Simulation summary

Calculations on cubic Ir2AlSi (No. 225) with r2SCAN yield an energy of formation of -0.58 eV per atom.

When unstrained ZnIn2Se4 (phase not stated) is measured, the smallest direct gap is 2.0 eV. With optB88-vdW+U, we obtain for ZnIn2Se4 (P-42m) (+1% biaxial strain in the (001) plane) a computed smallest direct gap of 0.777 eV.

Calculations on orthorhombic CsAuHgTe2 (No. 67) with MS2 yield a computed smallest direct gap of 1.325 eV.

With PBEsol, we obtain for hexagonal W2RhC (No. 194) a volume of 12.8 Å³ per atom.

With r2SCAN+SOC, we obtain for SnGe2Si5 (Pmm2) a computed smallest direct gap of 0.511 eV.

Calculations on tetragonal Ir2GaAl (No. 123) with r2SCAN+rVV10 yield a computed band gap of 0.00 eV.

With WC, we obtain for trigonal TaVCN (No. 164) an energy of formation of -0.69 eV per atom.

With r2SCAN+D3(BJ), we obtain for monoclinic CdHg5Se2Te4 (No. 8) a volume of 32.8 Å³ per atom.